{"compound": "bilayer of PtSSe (Se-Pt-S from the bottom) on H-MoTe2 in AbA AcB stacking", "system": "atomic planes listed from the bottom, A/B/C for anions, layers strained to share one in-plane unit cell", "method": "HSE06-D3(BJ) on r2SCAN+rVV10 geometries", "remark": "not checked against measurements; sensitive to the layer spacing, which this method didn't relax", "energy relative to AbA BaC stacking [meV per unit cell]": 160.62}